Relaxed structures from a DFT study of an ordered monolayer of the silanetriol C12H12O3Si (O-H* + R-Si(OH)3 → O-Si(OH)2R* + H2O, R = biphenyl-4-yl) on 4H-SiC(0001), with one OH on each top Si atom

They can include metastable forms, forms that only their symmetry keeps from distorting, and reference structures, such as a clean host or a free molecule. Many lattices were held, and may come from another functional. Learned potentials proposed many of the starting structures, and made any amorphous part.

A slab (44 C, 30 H, 9 O and 22 Si atoms), relaxed in rev-vdW-DF2 with the first 15 atoms held:
105
Lattice="-5.3259 -6.1498 0 2.663 -4.6124 0 0 0 42" pbc="T T F"
H -2.663 -7.687 1
H 0 -6.149 1
H -2.663 -4.612 1
H 0 -3.075 1
H 0 0 1
C -2.663 -7.687 2.098
C 0 -6.15 2.098
C -2.663 -4.612 2.098
C 0 -3.075 2.098
C 0 0 2.098
Si -1.775 -9.225 2.729
Si -1.775 -6.15 2.729
Si 0.888 -4.612 2.729
Si -1.775 -3.075 2.729
Si 0.888 -1.538 2.729
C -1.777 -9.225 4.623
C -4.438 -7.684 4.625
C -1.777 -6.151 4.625
C 0.889 -4.614 4.626
C -1.773 -3.077 4.623
Si -2.663 -10.759 5.267
Si -2.663 -7.69 5.26
Si -0.001 -6.155 5.257
Si -2.666 -4.613 5.259
Si 0.005 -3.073 5.255
C -0.003 -6.157 7.146
C -2.668 -4.613 7.149
C 0.007 -3.07 7.142
C -2.661 -10.756 7.167
C -2.664 -7.693 7.15
Si -3.554 -9.214 7.815
Si -0.9 -7.691 7.803
Si -3.537 -6.162 7.797
Si -0.886 -4.607 7.762
Si -0.889 -1.541 7.779
C -0.885 -4.604 9.632
C -0.901 -7.69 9.715
C -3.528 -6.171 9.693
C 1.765 -3.062 9.745
C -0.887 -1.538 9.677
Si -5.304 -6.149 10.253
Si -0.001 -6.134 10.261
Si -2.649 -4.617 10.271
Si -0.034 -3.081 10.307
Si -2.655 -7.692 10.447
O -5.112 -6.114 11.893
O -0.018 -5.981 11.922
O -2.408 -4.619 11.895
O -0.219 -3.086 11.959
O -2.657 -7.73 12.109
H -0.825 -5.438 12.149
H 2.13 -4.289 12.522
H -3.006 -5.037 12.583
H -4.747 -7.065 12.881
H -0.404 -7.199 13.134
Si 0.111 -3.013 13.544
O 1.302 -4.152 13.708
O 0.764 -1.504 13.73
Si -2.55 -7.412 13.82
O -0.889 -7.483 13.948
O -3.044 -5.803 13.991
H -2.463 -5.169 14.457
H 1.758 -4.174 14.578
H -0.516 -5.505 15.002
C -0.836 -3.35 15.11
H -2.264 -10.231 15.517
C -2.797 -8.127 15.614
C -0.802 -4.656 15.632
H -1.106 -1.278 15.668
C -1.141 -2.313 16.003
C -2.67 -9.424 16.141
H -3.194 -6.102 16.259
C -3.129 -7.142 16.562
C -1.082 -4.91 16.972
H -1.048 -5.936 17.336
C -1.435 -2.57 17.338
C -2.968 -9.732 17.477
H 2.416 -4.622 17.803
C -3.348 -7.421 17.905
C -1.413 -3.875 17.851
H 1.03 -6.347 18.01
C -3.328 -8.733 18.391
H -3.526 -6.593 18.597
C -1.673 -4.14 19.282
H -0.795 -7.54 19.373
H 0.062 -5.401 19.541
C -3.644 -8.971 19.817
H -0.08 -1.572 19.782
C -2.75 -3.535 19.942
C -0.814 -4.966 20.024
H -4.631 -5.656 20.214
C 0.589 -2.163 20.41
C -2.843 -9.775 20.636
C -2.953 -3.738 21.308
C -1.017 -5.168 21.386
H -1.148 -7.888 21.795
C 0.327 -2.281 21.77
H -0.31 -5.779 21.949
C -3.086 -9.87 22.008
C -2.091 -4.557 22.035
H -0.551 -1.79 22.193
H -2.405 -10.454 22.63
C 1.166 -3.046 22.583
H -2.249 -4.712 23.106
H 0.972 -3.128 23.656

A slab (44 C, 30 H, 9 O and 22 Si atoms), relaxed in rev-vdW-DF2 with the first 15 atoms held:
105
Lattice="-5.3259 -6.1498 0 2.663 -4.6124 0 0 0 42" pbc="T T F"
H -2.663 -7.687 1
H 0 -6.149 1
H -2.663 -4.612 1
H 0 -3.075 1
H 0 0 1
C -2.663 -7.687 2.098
C 0 -6.15 2.098
C -2.663 -4.612 2.098
C 0 -3.075 2.098
C 0 0 2.098
Si -1.775 -9.225 2.729
Si -1.775 -6.15 2.729
Si 0.888 -4.612 2.729
Si -1.775 -3.075 2.729
Si 0.888 -1.538 2.729
C -1.777 -9.224 4.623
C -4.438 -7.683 4.624
C -1.777 -6.152 4.626
C 0.889 -4.614 4.626
C -1.773 -3.078 4.624
Si -2.663 -10.758 5.268
Si -2.665 -7.69 5.261
Si 0 -6.155 5.258
Si -2.667 -4.614 5.259
Si 0.006 -3.073 5.254
C -0.001 -6.156 7.146
C -2.668 -4.614 7.149
C 0.01 -3.069 7.139
C -2.662 -10.755 7.167
C -2.667 -7.694 7.153
Si -0.901 -7.692 7.796
Si -3.541 -6.163 7.801
Si -0.884 -4.602 7.758
Si 1.771 -3.068 7.823
Si -0.884 -1.541 7.781
C -0.882 -4.596 9.625
C -0.901 -7.693 9.705
C -3.533 -6.173 9.703
C -0.881 -1.539 9.675
C 1.763 -3.067 9.756
Si 0.001 -6.131 10.23
Si -5.313 -6.151 10.285
Si -2.644 -4.618 10.258
Si -0.037 -3.077 10.342
Si -2.654 -7.699 10.429
O -5.241 -6.052 11.932
O -0.025 -5.964 11.882
O -2.388 -4.607 11.876
O -0.226 -3.025 11.987
O -2.678 -7.733 12.103
H -0.813 -5.395 12.113
H -4.802 -6.758 12.479
H -2.939 -5.046 12.589
H 1.597 -4.527 13.02
H -0.233 -7.067 13.062
Si 0.012 -3.137 13.617
Si -2.331 -7.437 13.733
O -0.7 -7.471 13.845
O 1.039 -4.369 13.836
O 0.629 -1.589 13.809
O -2.945 -5.877 13.918
H -2.486 -5.242 14.508
H 0.499 -1.224 14.707
H -2.274 -10.286 15.182
C -0.979 -3.283 15.215
H -0.713 -5.431 15.39
C -2.665 -8.208 15.452
H 1.354 -5.768 15.485
C -2.538 -9.525 15.907
C -1.028 -4.512 15.893
C -1.317 -2.139 15.961
H -3.103 -6.213 16.191
C -2.996 -7.264 16.439
C -2.747 -9.886 17.241
C -1.409 -4.591 17.235
C -1.68 -2.219 17.303
H 0.001 -0.172 17.527
H -1.447 -5.569 17.714
C -3.181 -7.61 17.772
H 0.767 -5.912 17.853
C -1.737 -3.45 17.973
C -3.07 -8.93 18.212
H -3.384 -6.819 18.493
H -1.15 -6.848 19.227
C -2.096 -3.525 19.408
C -3.241 -9.229 19.651
H -4.137 -5.845 19.823
C -0.517 -7.406 19.916
H 0.318 -1.858 19.864
H -0.466 -4.832 19.951
C -2.332 -10.039 20.347
C -1.345 -4.293 20.307
C 1.062 -2.463 20.386
C -0.837 -7.435 21.27
H -1.724 -6.907 21.623
C -2.437 -10.223 21.723
C -1.649 -4.304 21.669
C 0.953 -2.648 21.763
H -4.348 -6.208 22.24
C -2.724 -3.565 22.158
H 0.124 -2.183 22.3
H -1.013 -4.87 22.352
C 1.866 -3.454 22.441
H -2.974 -3.586 23.222
H 1.785 -3.595 23.522

A slab (44 C, 30 H, 9 O and 22 Si atoms), relaxed in rev-vdW-DF2 with the first 15 atoms held:
105
Lattice="-5.3259 -6.1498 0 2.663 -4.6124 0 0 0 42" pbc="T T F"
H -2.663 -7.687 1
H 0 -6.149 1
H -2.663 -4.612 1
H 0 -3.075 1
H 0 0 1
C -2.663 -7.687 2.098
C 0 -6.15 2.098
C -2.663 -4.612 2.098
C 0 -3.075 2.098
C 0 0 2.098
Si -1.775 -9.225 2.729
Si -1.775 -6.15 2.729
Si 0.888 -4.612 2.729
Si -1.775 -3.075 2.729
Si 0.888 -1.538 2.729
C -1.777 -9.225 4.622
C -4.438 -7.682 4.625
C -1.776 -6.151 4.626
C 0.888 -4.613 4.627
C -1.773 -3.076 4.624
Si -2.664 -10.758 5.268
Si -2.664 -7.691 5.261
Si 0 -6.154 5.259
Si -2.666 -4.613 5.257
Si 0.005 -3.071 5.256
C -2.668 -4.614 7.146
C 0.007 -3.065 7.143
C -2.662 -10.753 7.167
C -2.665 -7.696 7.151
C -0.002 -6.154 7.15
Si -0.9 -7.693 7.797
Si -3.539 -6.164 7.796
Si -0.886 -4.599 7.758
Si 1.77 -3.067 7.824
Si -0.884 -1.534 7.787
C -0.885 -4.592 9.628
C -0.9 -7.695 9.711
C -3.527 -6.177 9.684
C -0.882 -1.526 9.69
C 1.758 -3.067 9.755
Si 0 -6.131 10.218
Si -5.292 -6.14 10.307
Si -2.65 -4.629 10.253
Si -0.038 -3.068 10.333
Si -2.661 -7.705 10.442
O -4.975 -6.106 11.904
O -0.093 -5.973 11.89
O -2.39 -4.694 11.885
O -0.269 -3.032 11.985
O -2.605 -7.806 12.098
H -0.986 -5.506 12.062
H -3.006 -5.139 12.542
H 2.352 -4.495 12.636
H -0.277 -7.305 13.025
H 0.735 -5.242 13.013
Si 0.084 -3.213 13.569
O 1.075 -4.535 13.654
Si -2.386 -7.519 13.76
O -0.729 -7.558 13.861
O 0.869 -1.776 13.882
O -2.945 -5.945 13.964
H -2.435 -5.303 14.497
H 0.744 -1.533 14.827
H -4.921 -5.781 15.243
C -0.913 -3.329 15.165
H 1.443 -5.803 15.392
H -0.666 -5.477 15.392
C -2.557 -8.289 15.528
C -0.959 -4.539 15.874
C -1.237 -2.163 15.887
C -2.455 -9.615 15.976
H -2.948 -6.288 16.267
C -2.829 -7.337 16.525
C -1.311 -4.58 17.226
C -1.577 -2.207 17.236
C -2.583 -9.961 17.326
H -5.156 -6.396 17.617
H -1.339 -5.543 17.732
H 0.883 -5.885 17.763
C -2.958 -7.676 17.866
C -1.612 -3.417 17.942
C -2.829 -8.993 18.31
H -3.133 -6.882 18.591
H -0.966 -6.773 19.25
C -1.907 -3.445 19.393
C -2.922 -9.276 19.761
C -0.305 -7.312 19.927
H -3.79 -5.857 19.867
H -0.248 -4.731 19.9
H 0.637 -1.918 20.047
C -1.111 -4.183 20.28
C -4.63 -5.447 20.426
C 1.408 -2.515 20.538
C -0.566 -7.303 21.294
H -1.434 -6.761 21.671
C -1.355 -4.154 21.654
C -4.669 -5.62 21.807
C 1.365 -2.687 21.921
C -2.412 -3.407 22.168
H -3.887 -6.204 22.294
H -0.688 -4.701 22.324
H 0.56 -2.22 22.491
C -3.008 -9.626 22.564
H -2.614 -3.398 23.242
H -3.039 -9.758 23.649

A slab (48 C, 32 H, 10 O and 26 Si atoms), relaxed in rev-vdW-DF2 with the first 18 atoms held:
116
Lattice="-7.9889 -4.6124 0 2.663 -4.6124 0 0 0 42" pbc="T T F"
H -5.326 -6.15 1
H -2.663 -4.612 1
H -5.326 -3.075 1
H 0 -3.075 1
H -2.663 -1.537 1
H 0 0 1
C -5.326 -6.15 2.098
C -2.663 -4.612 2.098
C -5.326 -3.075 2.098
C 0 -3.075 2.098
C -2.663 -1.538 2.098
C 0 0 2.098
Si -4.438 -7.687 2.729
Si -1.775 -6.15 2.729
Si -4.438 -4.612 2.729
Si 0.888 -4.612 2.729
Si -1.775 -3.075 2.729
Si 0.888 -1.538 2.729
C -4.438 -7.687 4.625
C -1.774 -6.15 4.627
C -4.439 -4.611 4.623
C 0.886 -4.613 4.626
C -1.774 -3.075 4.623
C 0.888 -1.537 4.624
Si -5.325 -6.15 5.259
Si -2.665 -4.611 5.256
Si 2.661 -4.613 5.258
Si -5.325 -3.074 5.264
Si 0 -3.073 5.261
Si -2.661 -1.541 5.263
C -5.325 -6.148 7.148
C -2.665 -4.611 7.143
C 2.659 -4.612 7.146
C -2.663 -7.685 7.159
C 0.001 -3.074 7.154
C -2.659 -1.544 7.158
Si -6.209 -7.686 7.792
Si -3.552 -6.141 7.794
Si -6.221 -4.615 7.787
Si -0.891 -4.618 7.777
Si -3.549 -3.082 7.803
Si -0.881 -1.533 7.803
C -6.21 -7.682 9.692
C -3.552 -6.134 9.693
C -6.229 -4.615 9.673
C -0.889 -4.629 9.658
C -3.549 -3.093 9.721
C -0.876 -1.531 9.722
Si -5.317 -9.201 10.347
Si -2.688 -7.69 10.287
Si -5.326 -6.134 10.312
Si -2.637 -4.622 10.345
Si -0.004 -3.099 10.268
Si -2.664 -1.547 10.299
O -2.858 -7.629 11.909
O 0.062 -6.028 11.948
O -0.058 -3.231 11.931
O -5.31 -9.096 11.997
O -5.21 -6.068 11.958
O -2.486 -4.579 12.002
H 0.059 -4.156 12.279
H -4.807 -3.279 12.55
H -5.99 -6.135 12.57
H -3.084 -2.007 12.569
H 0.346 -2.345 13.065
H -3.737 -6.53 13.231
Si -2.752 -4.606 13.616
Si 0.017 -0.179 13.609
O -3.767 -3.263 13.689
O 0.711 -1.669 13.734
O -3.375 -6.053 14.025
O 1.085 -4.667 14.029
H -4.301 -3.073 14.489
H -1.751 -2.09 14.711
H -5.329 -5.208 14.794
H 0.879 -4.255 14.887
C -4.413 -8.563 15.028
C -1.636 -4.218 15.069
C -5.83 -4.469 15.418
C -1.42 -2.87 15.394
H -6.013 -7.248 15.688
C -5.042 -7.691 15.933
H -1.42 -6.229 15.869
C -1.24 -5.165 16.032
C -5.215 -4.101 16.612
C -0.809 -2.481 16.582
H -4.246 -4.55 16.847
H -0.669 -1.412 16.757
C -4.448 -7.349 17.15
C -0.638 -4.782 17.23
C -3.181 -7.84 17.52
C -0.401 -3.425 17.539
H -4.995 -6.677 17.813
H -0.36 -5.568 17.935
H 0.349 -0.884 18.323
H -3.273 -3.783 18.357
C -2.541 -7.492 18.815
C 0.211 -3.002 18.826
C -3.874 -3.253 19.1
C 0.521 -1.65 19.083
H -4.279 -6.484 19.645
H 0.261 -4.992 19.701
C -3.245 -6.79 19.811
C 0.483 -3.934 19.846
C -6.929 -5.862 20.305
C -3.283 -2.952 20.327
H -6.702 -4.805 20.47
H -2.249 -3.258 20.512
C -2.653 -6.482 21.036
C 1.024 -3.535 21.067
C -1.339 -6.872 21.305
C -6.679 -6.802 21.308
H -3.228 -5.929 21.783
H 1.227 -4.288 21.833
H -0.874 -6.63 22.264
H -6.254 -6.488 22.265

A slab (48 C, 32 H, 10 O and 26 Si atoms), relaxed in rev-vdW-DF2 with the first 18 atoms held:
116
Lattice="-7.9889 -4.6124 0 2.663 -4.6124 0 0 0 42" pbc="T T F"
H -5.326 -6.15 1
H -2.663 -4.612 1
H -5.326 -3.075 1
H 0 -3.075 1
H -2.663 -1.537 1
H 0 0 1
C -5.326 -6.15 2.098
C -2.663 -4.612 2.098
C -5.326 -3.075 2.098
C 0 -3.075 2.098
C -2.663 -1.538 2.098
C 0 0 2.098
Si -4.438 -7.687 2.729
Si -1.775 -6.15 2.729
Si -4.438 -4.612 2.729
Si 0.888 -4.612 2.729
Si -1.775 -3.075 2.729
Si 0.888 -1.538 2.729
C -4.44 -7.689 4.625
C -1.775 -6.151 4.622
C -4.439 -4.613 4.625
C 0.887 -4.611 4.625
C -1.771 -3.076 4.624
C 0.886 -1.535 4.629
Si -2.663 -7.687 5.258
Si -5.327 -6.153 5.259
Si -2.663 -4.613 5.256
Si 2.658 -4.61 5.267
Si 0.004 -3.073 5.268
Si -2.661 -1.54 5.252
C -2.665 -7.687 7.149
C -5.326 -6.152 7.15
C -2.662 -4.613 7.144
C -2.661 -1.543 7.135
C 2.654 -4.61 7.165
C 0.006 -3.072 7.167
Si -6.205 -7.677 7.822
Si -3.554 -6.146 7.787
Si -6.216 -4.617 7.78
Si -0.882 -4.625 7.775
Si -3.547 -3.073 7.783
Si -0.901 -1.54 7.804
C -3.555 -6.137 9.691
C -6.222 -4.614 9.659
C -0.878 -4.635 9.652
C -3.553 -3.073 9.68
C -0.912 -1.547 9.711
C -6.197 -7.666 9.767
Si -2.675 -7.683 10.251
Si -2.645 -4.605 10.28
Si -0.013 -3.097 10.273
Si 0.005 -0.024 10.321
Si -0.03 -6.16 10.371
Si -5.311 -6.095 10.36
O -2.401 -4.617 11.902
O -0.083 -3.246 11.934
O -5.381 -3.134 11.909
O -0.163 -6.176 12.024
O -5.249 -5.789 12.011
O 0.076 -0.201 11.957
H -5.412 -4.082 12.198
H -0.881 -3.797 12.193
H -5.513 -8.676 12.588
H -2.96 -4.212 12.638
H 1.035 -2.984 12.992
H -0.569 -1.431 13.111
H -3.103 -6.931 13.228
O -6.112 -7.635 13.552
Si -5.178 -6.268 13.63
Si -2.673 -1.805 13.658
O -3.259 -3.363 13.883
O -1.071 -1.667 13.93
O -3.623 -6.549 13.988
H -7.734 -4.652 14.507
H -2.956 -3.855 14.673
H 0.228 -3.577 14.718
C -0.769 -5.466 15.082
C -5.742 -5.253 15.095
C -7.001 -4.68 15.298
C -0.375 -4.158 15.405
H -1.821 -7.191 15.891
C -1.474 -6.173 16.078
H -3.901 -5.739 16.124
C -4.882 -5.277 16.213
C -4.719 -8.753 16.523
H -5.709 -8.296 16.586
C -0.71 -3.558 16.617
H -0.382 -2.528 16.784
C -1.766 -5.595 17.313
C -5.264 -4.759 17.449
C -1.413 -4.264 17.61
C -6.528 -4.167 17.64
H -2.319 -6.195 18.041
H -1.43 -1.587 18.238
H -4.556 -4.836 18.277
H 1.636 -3.253 18.38
C -4.279 -8.204 18.944
C -1.744 -3.633 18.91
C -1.684 -2.235 19.081
C -5.601 -7.765 19.165
H -2.167 -5.499 19.937
H -4.986 -3.76 19.885
C -3.362 -8.058 20.005
C -2.119 -4.412 20.021
C -1.961 -1.647 20.314
C -5.986 -7.199 20.38
H 0.764 -5.174 20.418
H 0.971 -2.247 20.51
C -3.75 -7.502 21.224
C -2.411 -3.823 21.251
C -5.061 -7.063 21.418
C -2.328 -2.438 21.407
H -3.009 -7.402 22.022
H -2.7 -4.459 22.092
H -5.363 -6.616 22.368
H -2.55 -1.972 22.371

A slab (48 C, 32 H, 10 O and 26 Si atoms), relaxed in rev-vdW-DF2 with the first 18 atoms held:
116
Lattice="-7.9889 -4.6124 0 2.663 -4.6124 0 0 0 42" pbc="T T F"
H -5.326 -6.15 1
H -2.663 -4.612 1
H -5.326 -3.075 1
H 0 -3.075 1
H -2.663 -1.537 1
H 0 0 1
C -5.326 -6.15 2.098
C -2.663 -4.612 2.098
C -5.326 -3.075 2.098
C 0 -3.075 2.098
C -2.663 -1.538 2.098
C 0 0 2.098
Si -4.438 -7.687 2.729
Si -1.775 -6.15 2.729
Si -4.438 -4.612 2.729
Si 0.888 -4.612 2.729
Si -1.775 -3.075 2.729
Si 0.888 -1.538 2.729
C -4.436 -7.689 4.624
C -1.773 -6.148 4.624
C -4.437 -4.613 4.624
C 0.885 -4.613 4.627
C -1.775 -3.073 4.627
C 0.888 -1.539 4.625
Si -5.325 -6.153 5.258
Si -2.662 -4.611 5.258
Si -5.322 -3.073 5.257
Si 0 -3.075 5.266
Si -2.664 -1.538 5.268
Si -0.002 -0.002 5.254
C -5.325 -6.154 7.149
C -2.661 -4.612 7.146
C -5.32 -3.072 7.147
C -0.002 -0.003 7.14
C 0 -3.075 7.163
C -2.665 -1.54 7.166
Si -3.545 -6.144 7.783
Si -6.217 -4.608 7.766
Si -0.894 -4.61 7.803
Si -3.546 -3.087 7.804
Si 1.781 -3.086 7.795
Si -0.886 -1.533 7.801
C -6.215 -4.604 9.645
C -6.198 -7.7 9.703
C -3.542 -6.143 9.681
C -0.896 -4.609 9.7
C -3.545 -3.097 9.72
C -0.886 -1.529 9.707
Si -5.318 -6.134 10.239
Si -2.669 -7.684 10.274
Si -0.004 -6.149 10.289
Si -7.961 -4.623 10.335
Si 0.01 -3.074 10.321
Si -2.651 -4.634 10.391
O -2.606 -7.581 11.937
O -5.338 -5.97 11.895
O 0.175 -3.039 11.941
O -2.585 -4.752 12.041
O -7.702 -4.739 11.985
O -2.672 -1.565 11.956
H -6.221 -5.583 12.14
H -0.846 -6.539 12.326
H -3.415 -7.416 12.501
H -0.584 -3.089 12.597
H 0.678 -5.057 13.084
H -5.034 -6.795 13.213
H -4.707 -3.794 13.232
Si -5.253 -9.015 13.624
Si -2.7 -4.536 13.699
O -4.63 -7.501 13.793
O -1.598 -3.291 13.845
O 1.155 -4.693 13.873
O -4.245 -4.157 14.023
H 0.635 -2.723 14.346
H -0.167 -6.009 14.715
H -1.175 -3.18 14.719
C -7.114 -5.311 15.037
C -2.264 -5.66 15.132
C 0.813 -2.085 15.205
C -0.968 -6.099 15.44
H -4.25 -5.429 15.979
H -4.06 -8.08 16.099
C -3.228 -5.768 16.157
C -6.798 -4.551 16.177
C 1.029 -2.698 16.437
H 1.002 -3.789 16.477
C -3.306 -2.016 16.685
H -2.269 -2.319 16.86
C -2.901 -6.291 17.408
C -6.601 -5.153 17.42
C -6.687 -6.548 17.59
C -1.601 -6.746 17.707
H -3.696 -6.356 18.155
H -6.388 -4.504 18.274
H 0.798 -4.546 18.3
H -1.953 -3.447 18.437
C -6.467 -7.197 18.906
C -3.912 -2.704 19.032
C 1.231 -3.95 19.107
C -2.672 -3.339 19.252
H -5.686 -5.421 19.894
H -3.11 -6.758 20.008
C -5.935 -6.48 19.996
C -2.14 -7.245 20.121
C 1.482 -4.575 20.328
H -1.404 -1.027 20.443
C -2.332 -3.859 20.5
H -1.36 -4.338 20.634
C -5.697 -7.101 21.222
C 2.017 -3.847 21.394
C -4.47 -3.164 21.366
C -3.231 -3.776 21.566
H -5.277 -6.513 22.044
H -5.19 -3.094 22.187
H 2.219 -4.34 22.348
H -2.966 -4.192 22.542

A slab (24 C, 12 H, 6 O and 24 Si atoms), relaxed in rev-vdW-DF2 with the first 18 atoms held:
66
Lattice="-7.9889 -4.6124 0 2.663 -4.6124 0 0 0 42" pbc="T T F"
H -5.326 -6.15 1
H -2.663 -4.612 1
H -5.326 -3.075 1
H 0 -3.075 1
H -2.663 -1.537 1
H 0 0 1
C -5.326 -6.15 2.098
C -2.663 -4.612 2.098
C -5.326 -3.075 2.098
C 0 -3.075 2.098
C -2.663 -1.538 2.098
C 0 0 2.098
Si -4.438 -7.687 2.729
Si -1.775 -6.15 2.729
Si -4.438 -4.612 2.729
Si 0.888 -4.612 2.729
Si -1.775 -3.075 2.729
Si 0.888 -1.538 2.729
C -4.438 -7.687 4.625
C -1.776 -6.15 4.625
C -4.439 -4.612 4.626
C 0.888 -4.613 4.624
C -1.775 -3.076 4.624
C 0.888 -1.537 4.625
Si -5.326 -6.149 5.262
Si -2.663 -4.613 5.26
Si -5.326 -3.075 5.262
Si 0.001 -3.076 5.258
Si -2.663 -1.538 5.258
Si 0 0 5.259
C 0.001 -3.077 7.148
C -2.663 -1.539 7.148
C 0 0 7.149
C -2.663 -7.687 7.155
C -5.326 -6.148 7.154
C -2.663 -4.614 7.152
Si -3.551 -6.15 7.797
Si -6.215 -4.611 7.795
Si -0.886 -4.614 7.788
Si -3.549 -3.076 7.792
Si 1.776 -3.075 7.792
Si -0.887 -1.539 7.785
C -3.555 -6.154 9.702
C -6.219 -4.615 9.695
C -0.89 -4.621 9.688
C -3.553 -3.081 9.695
C 1.773 -3.081 9.692
C -0.89 -1.547 9.68
Si -5.335 -6.157 10.318
Si -2.668 -4.621 10.309
Si -5.334 -3.083 10.317
Si -0.003 -3.086 10.301
Si -2.664 -1.547 10.297
Si -0.006 -0.014 10.313
O -2.668 -7.626 11.982
O -5.306 -6.108 11.983
O 0.025 -6.101 11.973
O -2.665 -4.565 11.979
O 0.024 -3.081 11.972
O 0.022 -0.057 11.974
H -5.972 -6.679 12.419
H -2.93 -5.403 12.415
H -5.579 -3.85 12.428
H -0.41 -3.857 12.384
H -2.922 -2.32 12.41
H -0.676 -0.622 12.369

A slab (52 C, 34 H, 11 O and 30 Si atoms), relaxed in rev-vdW-DF2 with the first 21 atoms held:
127
Lattice="-7.9889 -7.6873 0 2.663 -4.6124 0 0 0 42" pbc="T T F"
H -5.326 -9.224 1
H -2.663 -7.687 1
H -5.326 -6.15 1
H 0 -6.149 1
H -2.663 -4.612 1
H 0 -3.075 1
H 0 0 1
C -5.326 -9.225 2.098
C -2.663 -7.687 2.098
C -5.326 -6.15 2.098
C 0 -6.15 2.098
C -2.663 -4.612 2.098
C 0 -3.075 2.098
C 0 0 2.098
Si -4.438 -10.762 2.729
Si -4.438 -7.687 2.729
Si -1.775 -6.15 2.729
Si -4.438 -4.612 2.729
Si 0.888 -4.612 2.729
Si -1.775 -3.075 2.729
Si 0.888 -1.538 2.729
C -4.437 -10.763 4.621
C -4.437 -7.689 4.626
C -1.775 -6.15 4.625
C -4.437 -4.612 4.624
C 0.885 -4.613 4.624
C -1.775 -3.074 4.627
C 0.888 -1.538 4.626
Si -5.325 -9.228 5.259
Si -2.661 -7.687 5.261
Si -0.001 -6.151 5.264
Si -5.324 -6.149 5.257
Si -2.662 -4.612 5.261
Si 2.66 -4.61 5.254
Si 0.001 -3.075 5.264
C -5.323 -6.15 7.146
C 2.657 -4.607 7.138
C -5.324 -9.229 7.151
C -2.658 -7.687 7.154
C -0.001 -6.151 7.159
C -2.661 -4.613 7.151
C 0.001 -3.075 7.16
Si -3.546 -9.223 7.789
Si -6.223 -7.69 7.768
Si -0.884 -7.694 7.804
Si -3.545 -6.149 7.792
Si -0.891 -4.613 7.799
Si 1.776 -3.077 7.804
Si -0.883 -1.529 7.79
C -6.233 -7.692 9.643
C -3.545 -9.223 9.693
C -0.884 -7.702 9.711
C -3.549 -6.149 9.692
C -0.892 -4.614 9.702
C 1.774 -3.074 9.727
C -0.882 -1.519 9.68
Si -5.341 -6.167 10.248
Si -5.329 -9.2 10.29
Si -7.983 -7.681 10.346
Si -2.664 -7.681 10.33
Si 0.007 -6.154 10.292
Si -2.657 -4.628 10.348
Si -0.013 -3.061 10.308
O -5.37 -8.909 11.912
O -5.458 -6.322 11.906
O 0.233 -6.14 11.925
O -5.29 -12.244 12.003
O -2.694 -7.524 11.97
O -2.596 -4.682 12.003
O -0.089 -2.97 11.976
H -5.401 -7.309 12.135
H -0.891 -2.44 12.242
H -2.51 -8.26 12.616
H -0.311 -6.581 12.617
H -5.11 -9.547 12.654
H -5.047 -5.501 13.059
H 0.348 -4.01 13.246
Si -3.023 -4.652 13.584
Si 2.478 -4.295 13.603
O -4.654 -4.821 13.715
O -4.901 -10.435 13.857
O 0.901 -4.395 13.984
O -2.601 -3.107 14.016
H -3.599 -7.459 14.563
H -5.197 -9.987 14.675
C -7.293 -8.348 14.925
H -0.231 -7.385 14.888
C -2.268 -5.778 14.872
H -0.779 -2.226 15.071
C -2.803 -7.038 15.181
H -5.705 -6.885 15.158
C -6.149 -7.807 15.546
H -0.779 -4.344 15.494
C 0.126 -1.804 15.509
C -1.239 -5.304 15.705
C -2.321 -7.797 16.248
H -2.756 -8.782 16.43
C 0.691 -2.406 16.633
C -5.579 -8.413 16.665
C -0.742 -6.064 16.762
H -4.689 -7.969 17.113
C -1.278 -7.329 17.069
H 0.205 -3.277 17.079
C -6.128 -9.583 17.22
H 0.089 -5.67 17.35
H -4.106 -5.428 17.452
H 1.902 -4.554 17.79
C -3.436 -3.51 18.214
C -3.621 -4.903 18.279
C -5.502 -10.244 18.386
C -5.6 -11.636 18.559
H -4.72 -8.419 19.245
C -4.787 -9.505 19.345
H 0.033 -6.413 19.281
C -2.761 -2.885 19.28
H -3.284 -6.723 19.382
C -3.152 -5.639 19.365
C -7.692 -7.65 19.666
H 0.222 -1.049 19.77
C -4.2 -10.133 20.443
C -2.479 -5.005 20.412
C -2.285 -3.623 20.363
C -6.989 -6.901 20.613
H -3.641 -9.539 21.171
H -1.765 -3.111 21.177
H -2.101 -5.589 21.255
H -6.528 -7.396 21.47
